Calculated properties

HgInPdPt (#47), at 8 GPa
functional: r²SCAN
longest distance from Pt to its first shell of neighbours: 2.992 Å
change in volume: -4.652 %

FePd2Ti (#139)
functional: r²SCAN
remark: doubtful
elastic constant C12: 160.8 GPa
elastic constant C13: 129.9 GPa
elastic constant C33: 279.0 GPa
elastic constant C44: 97.39 GPa
largest spin moment on one atom: 3.051 μB
Poisson's ratio (Hill average): 0.305

Au2In3Pt (#123), using the Mg3PtAu2 cell parameters
functional: DFT-LDA
density of states within about 0.2 eV of the Fermi level: 0.263 states/eV per atom

BiSc5Te4 (#71)
functional: PET-MAD-S 1.6 (machine-learned potential)
remark: without LO-TO splitting
highest zone-center phonon: 212 cm-1

BaBiMn2P (#107)
functional: HSE
remark: not the ground state; doubtful: it includes the strain energy of another functional's geometry
formation energy: -0.28 eV/atom

Cu2O2Sr (#141), (100) biaxial strain, ε = +1%
functional: rigid-ion Morse (force field)
volume: 13.9 Å³/atom

La2NAs (P4/nmm)
functional: SevenNet-0 (machine-learned potential)
remark: without LO-TO splitting
highest zone-center phonon: 472 cm-1

CoNi2Sb8 (#2)
functional: MACE-MPA-0 (machine-learned potential)
remark: without LO-TO splitting
highest zone-center phonon: 242 cm-1

Cl2HgPb2Te2 (#12)
functional: HSE
remark: doubtful: it relaxed to a cell whose proportions differ from the given one's by over 8%
calculated band gap: 2.03 eV

VS (Pnma), -1.6% uniaxial strain along [100]
functional: SCAN+rVV10
density of states within about 0.2 eV of the Fermi level: 0.842 states/eV per atom

MgHg2STe2 (P3m1)
functional: SG4
shear modulus (Hill average): 13.57 GPa
Young's modulus (Hill average): 36.80 GPa
elastic constant C11: 66.88 GPa
elastic constant C12: 34.41 GPa
elastic constant C13: 28.45 GPa
elastic constant C33: 67.21 GPa

CrPt6W (#187)
functional: GGA-PBEsol
elastic constant C33: 426.6 GPa
elastic constant C44: 69.17 GPa
largest spin moment on one atom: 2.811 μB
Poisson's ratio (Hill average): 0.346
longitudinal speed of sound in a polycrystal: 4.570 km/s
transverse speed of sound in a polycrystal: 2.216 km/s